{"compound": "gas-phase dissociative electron attachment e⁻ + Mo(NtBu)Me2 → MoMe2⁻ + NtBu", "method": "B2GP-PLYP-D3(BJ)//ωB97X-D3(BJ)", "remark": "not checked against measurements; a ground state's spin is unsure", "reaction threshold energy from thermochemistry at 0 K [eV]": 4.32}
{"compound": "reaction Co(SiCl₃)(CO)₂(g) + e⁻ → Co(SiCl₃)(CO)⁻(g) + CO⁺(g) + e⁻", "method": "B2GP-PLYP-D3(BJ)//ωB97X-D3(BJ)", "remark": "not checked against measurements; a ground state's spin is unsure; spin-contaminated", "reaction threshold energy from thermochemistry at 0 K [eV]": 12.95}
{"compound": "the gas-phase ion-pair formation e⁻ + HfHCl3 → HfHCl2⁺ + Cl⁻ + e⁻", "method": "ωB97M-V//ωB97X-D3(BJ)", "remark": "not checked against measurements", "reaction threshold energy from thermochemistry at 0 K [eV]": 9.39}
{"compound": "gas-phase dissociative electron attachment e⁻ + BMe2(OH) → BMe2 + OH⁻", "method": "B2GP-PLYP-D3(BJ)//ωB97X-D3(BJ)", "remark": "not checked against measurements", "reaction threshold energy from thermochemistry at 0 K [eV]": 4.59}
{"compound": "the gas-phase dissociative electron attachment e⁻ + GaCl3(thf) → GaCl2(thf) + Cl⁻", "system": "thf: tetrahydrofuran", "method": "B2GP-PLYP-D3(BJ)//ωB97X-D3(BJ)", "remark": "not checked against measurements", "reaction threshold energy from thermochemistry at 0 K [eV]": 1.00}
{"compound": "gas-phase dissociative electron attachment e⁻ + AlCl(NEtMe) → Al(NEtMe) + Cl⁻", "method": "CCSD(T)//ωB97X-D3(BJ)", "remark": "not checked against measurements", "reaction threshold energy from thermochemistry at 0 K [eV]": -0.23}
{"compound": "dissociative electron attachment to gas-phase SbOF yielding F⁻ and SbO", "method": "PBE0-D3(BJ)//ωB97X-D3(BJ)", "remark": "not checked against measurements", "reaction threshold energy from thermochemistry at 0 K [eV]": 1.34}
{"compound": "gas-phase ion-pair formation e⁻ + Si(iBu)Cl2 → Si(iBu)Cl⁺ + Cl⁻ + e⁻", "method": "CCSD(T)//ωB97X-D3(BJ)", "remark": "not checked against measurements", "reaction threshold energy from thermochemistry at 0 K [eV]": 8.01}
{"compound": "reaction CF₃CH₂CHF₂(g) + e⁻ → CHF₂CHCF₃⁻(g) + H(g)", "system": "parent molecule: 1,1,1,3,3-pentafluoropropane", "method": "ωB97M-V//ωB97X-D3(BJ)", "remark": "not checked against measurements", "reaction threshold energy from thermochemistry at 0 K [eV]": 2.00}
{"compound": "gas-phase dissociative electron attachment e⁻ + Al(iBu) → Al⁻ + iBu", "method": "B2GP-PLYP-D3(BJ)//ωB97X-D3(BJ)", "remark": "not checked against measurements", "reaction threshold energy from thermochemistry at 0 K [eV]": 2.45}
{"compound": "gas-phase dissociative electron attachment e⁻ + P(vinyl)3 → P(vinyl)2 + C2H3⁻", "method": "r2SCAN-D4//ωB97X-D3(BJ)", "remark": "not checked against measurements", "reaction threshold energy from thermochemistry at 0 K [eV]": 2.31}
{"compound": "gas-phase dissociative ionization e⁻ + Al(EtCp) → Al + EtCp⁺ + 2 e⁻", "method": "ωB97M-V//ωB97X-D3(BJ)", "remark": "not checked against measurements; a ground state's spin is unsure", "reaction threshold energy from thermochemistry at 0 K [eV]": 11.94}